RPBE//r²SCAN+rVV10 predicts that the etch step Br2(g) → Br (on a further Ge) + Br (on a further Ge), with the surface's Ge-Ge and Ge-Ge parted, and Ge-F formed, and Ge-F parted (the first reaction of Br2 near the Ge-Ge back bond of (*Ge)GeF3; once the site has reacted with 2 F2) on F-terminated Ge(111) with one F per top-layer Ge atom (1.25 nm² cell) (remark: not checked against measurements; an adsorbed atom starts beneath the surface) has a pre-reaction adsorption energy, negative for a bound state of 0.64 eV and an energy of reaction, separated reactants to product of 0.23 eV. HSE06-D3(BJ)//r²SCAN+rVV10 with a ωB97M-V cluster correction gives the etch step (*O)3Si(OH) + HCl(g) → (*O)2SiCl(OH) + *OH (HCl breaking the Si-O back bond) on a-SiO2 slab carrying 1.4 free OH per nm² of surface (at the Si that starts bonded to O at 1.62, O at 1.63, O at 1.65 and O at 1.66 Å, whose 1.66 Å bond breaks, 1.45 nm² cell) (remark: not checked against measurements; one patch of a glass that a learned potential made; one site of one small amorphous model; the surface is metastable, as it has a lower form) a pre-reaction adsorption energy (negative = favorable) of -0.37 eV and a relative energy of the product (separated reactants = 0) of -1.39 eV. RPBE//r²SCAN+rVV10 predicts that the reaction Ge2H6(g) → GeH3* + GeH3* (dissociative adsorption) at two neighbouring atoms of a step's edge (bare Si and bare Si) on H-covered Si(001)-(2×1) with unrebonded SB step edges, apart from the reacting sites (4.73 nm² cell) (remark: not checked against measurements) has an adsorption energy prior to reaction, negative for binding of 0.39 eV and a product energy referenced to the separated reactants of -1.45 eV. HSE06-D3(BJ)//r²SCAN+rVV10 gives the reaction Ga-N-H* + BCl3 → Ga-N-BCl2* + HCl (next cycle's ligand exchange; following N-H* + GaMe3 → N-GaMe2* + CH4 and then N-GaMe2* + NH3 → N-GaMe(NH2)* + CH4 and then N-GaMe(NH2)* + NH3 → N-Ga(NH2)2* + CH4; the grafted Ga is bonded to one N and one NH2 of the surface) on β-Si3N4(0001) terminated with 6.0 NH2 and 6.0 NH groups per nm² (1.50 nm² cell) (remark: not checked against measurements) an adsorption energy prior to reaction (negative values indicate binding) of -2.33 eV, a ΔE_rxn (separated reactants → separated products) of -0.75 eV, a net energy change from isolated reactants to isolated products at the most favorable site examined of -0.96 eV, a reaction energy ΔEr before product desorption, referenced to the separated reactants of -1.40 eV and a desorption energy of the gas-phase product of 0.65 eV. HSE06-D3(BJ)//r²SCAN+rVV10 predicts that the ligand transfer F* + HBr → Br* + HF, which hands Br to a top Zr atom (originally bonded to 6 F) on β-ZrF4(100) (1.54 nm² cell) (remark: not checked against measurements) has a pre-reaction adsorption energy, negative for a bound state of -0.56 eV, a ΔE_rxn (separated reactants → separated products) of 0.14 eV, a ΔE from separated reactants to adsorbed products, prior to desorption of -0.24 eV and a product desorption energy of 0.37 eV. ωB97M-V//r²SCAN+rVV10 gives the reaction O-H* + Ta(NtBu)(NEt2)3 → O-Ta(NtBu)(NEt2)2* + HNEt2 (first ligand exchange) on amorphous HfO2 surface bearing 6.7 OH groups per nm² (1.19 nm² cell) (remark: not checked against measurements; one patch of a glass that a learned potential made) an adsorption energy prior to reaction, negative for binding of -1.79 eV and a reaction energy for the lowest-energy site found, between separated reactants and separated products of -2.13 eV. HSE06-D3(BJ)//r²SCAN+rVV10 gives the etch step *Zn + *OH + HF(g) → *Zn-F + H2O(g) (HF turning OH into H2O) on hydroxylated wurtzite ZnO(10-10), with 3.0 terminal OH, 3.0 bridging OH and 3.0 H2O per nm² (1.34 nm² cell) (remark: not checked against measurements) a pre-reaction adsorption energy (negative = favorable) of -0.81 eV, a ΔE (separated reactants → separated products) of -0.31 eV, a reaction energy before product desorption (relative to isolated reactants) of -1.01 eV and a desorption energy of the gas-phase product of 0.70 eV.